Simulation summary

WC gives Au2Pb (Fd-3m, no. 227) (+2.4% biaxial strain parallel to (110)) (remark: doubtful) an E(ε) − E(0) of 9.270 meV per atom.
DFT (r2SCAN) predicts that CsCu2Br3 (Cmcm, no. 63) (-3.6% biaxial strain parallel to (001)) (remark: doubtful: it relaxed to a cell whose proportions differ from the given one's by over 8%) has an E(ε) − E(0) of 0.964 meV per atom and an average in-plane stress (tensile positive) of 0.180 GPa.
PBE+D3(BJ) predicts that ZrCl4 (P2/c, no. 13) (+1.5% biaxial strain parallel to (010)) has an E(ε) − E(0) of 0.651 meV per atom and an average in-plane stress (tensile positive) of 0.367 GPa.
MEAM (force field) predicts that Co5Pd (Amm2, no. 38) (+3% biaxial strain parallel to (001)) has an E(ε) − E(0) of 24.28 meV per atom and an average in-plane stress (tensile positive) of 10.34 GPa.
GFN1-xTB (tight binding) predicts that Al3P2As (Imm2, no. 44) (+1% uniaxial strain parallel to [001]) has an E(ε) − E(0) of 0.433 meV per atom and a uniaxial stress (+ tensile, − compressive) of 0.656 GPa.
DFT-PBEsol gives tetragonal BaNi2As2 (I4/mmm, no. 139) (+2% uniaxial strain parallel to [001]) (remark: doubtful: it includes the strain energy of another functional's geometry) an E(ε) − E(0) of 2.057 meV per atom.
DFT (LDA) gives PbSn4SeTe4 (I4/mmm, no. 139) (-1% biaxial strain parallel to (001)) an E(ε) − E(0) of 2.794 meV per atom and an average in-plane stress (tensile positive) of -1.546 GPa.
MEAM (force field) gives L1₁-ordered PtCu (+1% uniaxial strain parallel to [0001]) an E(ε) − E(0) of 0.556 meV per atom and a uniaxial stress (+ tensile, − compressive) of 1.295 GPa.